When a substitutional N atom paired with a substitutional Au atom (NSi–AuSi) in diamond cubic silicon (space group Fd-3m) (charge 0, spin 1, about C3v symmetry, nucleus: Si with 4 Si at 2.35 to 2.36 Å, 5.92 Å from the atom with the most spin, mean of 6 alike) is calculated with DD-PBE0 on HSE06 geometries (remark: the ground state is unsure; the isotropic part lacks core polarization), the Si-29 contact hyperfine constant is -11.1 MHz and the ²⁹Si anisotropic HFCC A_aniso (A∥ = A_iso + 2A_aniso) is -2.19 MHz.